DFT results

Q: What does PBEsol give for ordered Mg0.5Cd0.5Y3Al2 (space group P4/mmm)?
A: The elastic stiffness constant C33 is 75.56 GPa, the elastic stiffness constant C44 is 63.64 GPa, the Poisson's ratio ν_H in the Hill approximation is 0.274, the speed of sound (longitudinal, polycrystalline) is 4.831 km s⁻¹, the transverse elastic wave velocity in the polycrystal is 2.697 km s⁻¹ and the elastic-constant Debye temperature T_D is 311.4 K.

Task: estimate the r2SCAN result for Ti4Ru2NiAl9 (space group P4mm).
Answer: elastic stiffness constant C33 191.5 GPa, elastic stiffness constant C44 106.6 GPa, Poisson's ratio ν_H in the Hill approximation 0.282, speed of sound (longitudinal, polycrystalline) 6.966 km s⁻¹, transverse elastic wave velocity in the polycrystal 3.837 km s⁻¹ and elastic-constant Debye temperature T_D 519.2 K

Task: estimate the r2SCAN result for In4Ga2N3As3 (space group P-4m2).
Answer: elastic stiffness constant C33 125.4 GPa, elastic stiffness constant C44 41.12 GPa, Poisson's ratio ν_H in the Hill approximation 0.336, Vickers hardness predicted by an empirical model 5.137 GPa, speed of sound (longitudinal, polycrystalline) 4.754 km s⁻¹ and transverse elastic wave velocity in the polycrystal 2.364 km s⁻¹

Q: What does SOGGA11 give for MgZrS2 (space group P63/mmc) (at the lattice parameters of MgZrSe2)?
A: The elastic stiffness constant C33 is 129.0 GPa, the elastic stiffness constant C44 is 33.97 GPa, the Poisson's ratio ν_H in the Hill approximation is 0.199, the speed of sound (longitudinal, polycrystalline) is 5.374 km s⁻¹, the transverse elastic wave velocity in the polycrystal is 3.296 km s⁻¹ and the elastic-constant Debye temperature T_D is 397.4 K.

Task: estimate the LDA result for Sr2MgH6 (space group P-3m1).
Answer: elastic stiffness constant C33 105.6 GPa, elastic stiffness constant C44 45.46 GPa, Poisson's ratio ν_H in the Hill approximation 0.169, speed of sound (longitudinal, polycrystalline) 5.710 km s⁻¹, transverse elastic wave velocity in the polycrystal 3.603 km s⁻¹ and elastic-constant Debye temperature T_D 524.7 K

Task: estimate the r2SCAN result for La2Y2Ge2O (space group I4/mmm).
Answer: elastic stiffness constant C33 133.2 GPa, elastic stiffness constant C44 28.57 GPa, Poisson's ratio ν_H in the Hill approximation 0.271, speed of sound (longitudinal, polycrystalline) 4.761 km s⁻¹, transverse elastic wave velocity in the polycrystal 2.669 km s⁻¹ and elastic-constant Debye temperature T_D 304.8 K

Q: What does PBEsol give for Sc5FeAg4 (space group P4/mmm)?
A: The elastic stiffness constant C33 is 123.5 GPa, the elastic stiffness constant C44 is 43.87 GPa, the Poisson's ratio ν_H in the Hill approximation is 0.340, the speed of sound (longitudinal, polycrystalline) is 4.731 km s⁻¹, the transverse elastic wave velocity in the polycrystal is 2.331 km s⁻¹ and the elastic-constant Debye temperature T_D is 295.8 K.

Task: estimate the LDA result for ordered Mg3Ga0.5Al0.5 (space group P4/mmm).
Answer: elastic stiffness constant C33 80.36 GPa, Poisson's ratio ν_H in the Hill approximation 0.279, speed of sound (longitudinal, polycrystalline) 5.804 km s⁻¹, transverse elastic wave velocity in the polycrystal 3.211 km s⁻¹ and elastic-constant Debye temperature T_D 393.7 K

Q: What does PBEsol give for CaMg6La (space group P-6m2)?
A: The elastic stiffness constant C33 is 71.90 GPa, the elastic stiffness constant C44 is 12.13 GPa and the Poisson's ratio ν_H in the Hill approximation is 0.411.

Task: estimate the rVV10 result for SiP (space group R3m).
Answer: elastic stiffness constant C33 36.50 GPa, elastic stiffness constant C44 10.71 GPa and Poisson's ratio ν_H in the Hill approximation 0.223

Task: estimate the HISS result for Sc2PdGa2 (space group P4/mbm).
Answer: elastic stiffness constant C33 157.1 GPa, elastic stiffness constant C44 76.92 GPa and Poisson's ratio ν_H in the Hill approximation 0.270

Task: estimate the PBEsol result for Ni4Rh5Cu (space group P4/mmm).
Answer: elastic stiffness constant C33 312.7 GPa, elastic stiffness constant C44 158.6 GPa, Poisson's ratio ν_H in the Hill approximation 0.311, speed of sound (longitudinal, polycrystalline) 5.996 km s⁻¹, transverse elastic wave velocity in the polycrystal 3.143 km s⁻¹ and elastic-constant Debye temperature T_D 455.6 K